Simulation summary

| crystal | system | theory | remark | result |
|---|---|---|---|---|
| the reaction HCOOH* → HCOO* + H* on Ru(10-15) precovered with 5.9 C2H5 per nm² | 1.35 nm² cell | harmonic transition-state theory on r2SCAN+rVV10//rev-vdW-DF2 | the same calculation in rev-vdW-DF2 missed its lab check on clean surfaces' barriers; the layer rearranges into a lower form than its reference; the layer rearranges into a higher form than its reference, and a lower one may exist; the layer has a lower arrangement that the search missed; the search may have missed a lower arrangement of the layer | log10 k_b (s⁻¹ per site, unit coverages) at 300 °C 0.1 |
| reaction Ir(EtCp)(cod)* + O* → Ir(cyclo[CH2CH2CHCHCH2CHCHCH])(EtCp)* + OH* on Ir(100) | cod: 1,5-cyclooctadiene | harmonic transition-state theory on r2SCAN+rVV10//rev-vdW-DF2 | the same calculation in rev-vdW-DF2 missed its lab check on barriers; an adsorbate's ring lies on the surface, and has nearly left its metal | log10 k_b (s⁻¹ per site, unit coverages) at 300 °C -24.8 |
| adsorbed AlH(CH3)2 splitting into adsorbed AlH(CH3) and adsorbed CH3 on the Al-terminated (110) facet of Al3Ti, precovered with 3.6 CH3CH(CH3)O nm⁻² | A = 1.4 nm² | harmonic transition-state theory on r2SCAN+rVV10//rev-vdW-DF2 | the same calculation in rev-vdW-DF2 missed its lab check on clean surfaces' barriers; the layer rearranges into a higher form than its reference, and a lower one may exist; only an estimate, as no saddle converged; may be too fast, as any rise to the separated fragments isn't counted | log10 k_b (s⁻¹ per site, unit coverages) at 300 °C 6.3 |
| the reaction Cu(hfac)2* → Cu(CF3C(O)CC(CF3)O)(hfac)* + H* on Al/Cu-terminated θ-CuAl2(101) | hfac: hexafluoroacetylacetonate | harmonic transition-state theory on RPBE//rev-vdW-DF2 | the surface itself rearranges; the barrier may be far too high, as the path may not begin at the reactant's lowest pose; it probably has a faster way to split | log10 k_b (s⁻¹ per site, unit coverages) at 300 °C 3.7; reactive sticking coefficient at 300 °C (log10) -4.5 |
| the reaction SiH2Cl2* → SiH2Cl* + Cl* on Ni/Si-terminated NiSi(111) precovered with 1.9 Me-amd per nm² | 1.54 nm² cell, Me-amd: N,N'-dimethylacetamidinate | harmonic transition-state theory on r2SCAN+rVV10//rev-vdW-DF2 | the same calculation in rev-vdW-DF2 missed its lab check on clean surfaces' barriers; the layer rearranges into a higher form than its reference, and a lower one may exist; the search may have missed a lower arrangement of the layer; getting through the layer probably has a higher barrier; an earlier saddle may be higher | log10 k_b (s⁻¹ per site, unit coverages) at 300 °C 4.5 |
| RhO(hfac)(ads) → Rh(hfac)(ads) + O(ads) on Rh(100) | hfac: hexafluoroacetylacetonate | harmonic transition-state theory on RPBE//rev-vdW-DF2 | a bond is so stretched that an adsorbate may be little more than its pieces | log10 k_b (s⁻¹ per site, unit coverages) at 300 °C 9.3 |
| reaction PtO(MeCp)* → Pt(MeCp)* + O* on Pt(111) | - | harmonic transition-state theory on rev-vdW-DF2 | this method missed its lab check on barriers | log10 k_b (s⁻¹ per site, unit coverages) at 300 °C 7.0 |
| bromine-assisted abstraction NH3* + Br* → NH2* + HBr* on Mo(321) precovered with 6.3 Br per nm² | A = 1.11 nm² | harmonic transition-state theory on r2SCAN+rVV10//rev-vdW-DF2 | the same calculation in rev-vdW-DF2 missed its lab check on clean surfaces' barriers | log10 k_b (s⁻¹ per site, unit coverages) at 300 °C 8.0 |
| surface step Al(CH3)3(ads) → Al(CH3)2(ads) + CH3(ads) on Al/Co-terminated CoAl(110) with a preadsorbed PF3 coverage of 3.3 nm⁻² | A = 0.91 nm² | harmonic transition-state theory on r2SCAN+rVV10//rev-vdW-DF2 | the same calculation in rev-vdW-DF2 missed its lab check on clean surfaces' barriers; an adsorbed state may be short-lived; the energy of spin polarization is rev-vdW-DF2's; no saddle, as the path falls straight to the products; the slab's lower magnetic state isn't used; DFT didn't follow the whole path | log10 k_b (s⁻¹ per site, unit coverages) at 300 °C -1.3 |
| the reaction SiH3Cl* → SiH2Cl* + H* on Si-terminated Mo3Si(110) precovered with 3.7 N(CH3)2 per nm² | 1.35 nm² cell | harmonic transition-state theory on rev-vdW-DF2 | this method missed its lab check on clean surfaces' barriers; the layer rearranges into a higher form than its reference, and a lower one may exist; the search may have missed a lower arrangement of the layer | log10 k_b (s⁻¹ per site, unit coverages) at 300 °C 12.5; log10 of the reactive sticking probability at 300 °C, assuming no blocking by the layer 0.0 |
| elementary step WCl6* → WCl5* + Cl* on tetragonal WSi2(112) (Si termination) with CH3 pre-adsorbed at 4.8 per nm² | A = 1.24 nm² | harmonic transition-state theory on r2SCAN+rVV10//rev-vdW-DF2 | the same calculation in rev-vdW-DF2 missed its lab check on clean surfaces' barriers; an adsorbed state may be short-lived; the barrier may be too high, as the path starts above the reactants' lowest state; the layer rearranges into a higher form than its reference, and a lower one may exist | log10 k_b (s⁻¹ per site, unit coverages) at 300 °C 8.2 |
| SiH2Cl2(a) → SiHCl2(a) + H(a) on Si-terminated NbSi2(10-12) predosed to a coverage of 5.2 I atoms/nm² | A = 1.53 nm² | harmonic transition-state theory on rev-vdW-DF2 | this method missed its lab check on clean surfaces' barriers; the layer rearranges into a higher form than its reference, and a lower one may exist; the barrier may be far too high, as the top wasn't joined to the reactant; no saddle, as the path falls straight to the products | log10 k_b (s⁻¹ per site, unit coverages) at 300 °C 6.2 |
| reaction Si2H6* → 2 SiH3* on Si-terminated PtSi(011) (axes b < a < c) precovered with 3.8 CH3 per nm² | A = 1.58 nm² | harmonic transition-state theory on RPBE//rev-vdW-DF2 | - | log10 k_b (s⁻¹ per site, unit coverages) at 300 °C -6.3; log10 of the reactive sticking probability at 300 °C, assuming no blocking by the layer -13.4 |
| bond-scission step SiCl3N(C(CH3)(NCH3))(CH3)* -> SiCl2N(C(CH3)(NCH3))(CH3)* + Cl* on Sc/Si-terminated ScSi(010) in the c < a < b axis setting | - | harmonic transition-state theory on r2SCAN+rVV10//rev-vdW-DF2 | the same calculation in rev-vdW-DF2 missed its lab check on barriers; no saddle, as the path falls straight to the products; a reactant or product has no intact minimum | log10 k_b (s⁻¹ per site, unit coverages) at 300 °C -10.4 |
| the reaction Rh(Cp)* → Rh(cyclo[CCHCHCHCH])* + H* on Al/Rh-terminated RhAl(110) precovered with 2.0 Al(CH3) per nm² | 1.01 nm² cell | harmonic transition-state theory on r2SCAN+rVV10//rev-vdW-DF2 | the same calculation in rev-vdW-DF2 missed its lab check on clean surfaces' barriers; an adsorbed state may be short-lived | log10 k_b (s⁻¹ per site, unit coverages) at 300 °C 7.3 |
| the reaction Si3H8* → SiH3SiH2* + SiH3* on Co/Si-terminated CoSi(100) precovered with 1.3 iPr-amd per nm² | 1.56 nm² cell, iPr-amd: N,N'-diisopropylacetamidinate | harmonic transition-state theory on rev-vdW-DF2 | this method missed its lab check on clean surfaces' barriers | log10 k_b (s⁻¹ per site, unit coverages) at 300 °C 2.1; log10 of the reactive sticking probability at 300 °C, assuming no blocking by the layer 0.0 |
| reaction MoCp2* → Mo(cyclo[CCHCHCHCH])(Cp)* + H* on Si-terminated tetragonal MoSi2(112) | - | harmonic transition-state theory on optB88-vdW//rev-vdW-DF2 | the same calculation in rev-vdW-DF2 missed its lab check on barriers; an adsorbate's ring lies on the surface, and has nearly left its metal; the barrier may be too low, as DFT didn't follow the whole path | log10 k_b (s⁻¹ per site, unit coverages) at 300 °C -6.4 |
| surface reaction CH2C(CH)N* → CH2CN* + CH* on η2 CuAl(001) (Al/Cu termination, b < c < a setting) | - | harmonic transition-state theory on RPBE//rev-vdW-DF2 | - | log10 k_b (s⁻¹ per site, unit coverages) at 300 °C -2.3 |
| reaction Ti(CH3CH(CH3)O)(NH3)* → Ti(CH3CH(CH3)OH)(NH2)* on N/Ti-terminated TiN(100) | - | harmonic transition-state theory on optB88-vdW//rev-vdW-DF2 | the same calculation in rev-vdW-DF2 missed its lab check on barriers | log₁₀ of the backward rate constant k_b (s⁻¹) at 300 °C 10.1 |
| Ru(PF3)2* → Ru(PF3)* + PF3* step on a mixed Ru/Si-terminated CsCl-type RuSi(110) slab carrying 14.4 extra Si atoms per nm² | A = 0.97 nm² | harmonic transition-state theory on rev-vdW-DF2 | this method missed its lab check on clean surfaces' barriers; an adsorbed state may be short-lived; the barrier may be too high, as the path starts above the reactants' lowest state; the surface itself rearranges | log10 k_b (s⁻¹ per site, unit coverages) at 300 °C 1.4 |
| the reaction SiI* + H* → HI* + Si* on Si-terminated NiSi2(111) precovered with 15.6 Si per nm² | 1.15 nm² cell | harmonic transition-state theory on r2SCAN+rVV10//rev-vdW-DF2 | the same calculation in rev-vdW-DF2 missed its lab check on clean surfaces' barriers; an adsorbed state may be short-lived; the surface itself rearranges; no saddle, and the path may rise further | log10 k_b (s⁻¹ per site, unit coverages) at 300 °C 9.1 |
| reaction MoCp2* + H* → Mo(Cp)* + CpH* on Mo/N-terminated β-Mo2N(001) | - | harmonic transition-state theory on rev-vdW-DF2 | this method missed its lab check on barriers; a lower path, on which other bonds change too, may exist; only an estimate, as no saddle converged | log10 k_b (s⁻¹ per site, unit coverages) at 300 °C -5.3 |
| reaction Ru(cyclo[C(CH2CH2)CHCHCHCH])(EtCp)* → Ru(EtCp)* + cyclo[C(CH2CH2)CHCHCHCH]* on Al/Ru-terminated RuAl(110) | - | harmonic transition-state theory on r2SCAN+rVV10//rev-vdW-DF2 | the same calculation in rev-vdW-DF2 missed its lab check on barriers; the slab's lower magnetic state isn't used | log10 k_b (s⁻¹ per site, unit coverages) at 300 °C 0.5 |
| SiH4* scission to SiH3* + H* over Ni-terminated δ-phase Ni2Si (100) (lattice axes b < a < c) carrying 2.9 preadsorbed PF3 per nm² | A = 1.05 nm² | harmonic transition-state theory on RPBE//rev-vdW-DF2 | the layer rearranges into a higher form than its reference, and a lower one may exist | log10 k_b (s⁻¹ per site, unit coverages) at 300 °C 11.0 |